Simulation summary

At the PET-OMat-S (machine-learned potential) level, Cs2KNaOI2 (Immm) (+2.4% biaxial strain in the (001) plane) shows a cell volume per atom of 41 Å3/atom.
According to OFR2, Ta3Ir5 (No. 38) (at a pressure of 3 GPa) has a cell volume per atom of 15 Å3/atom.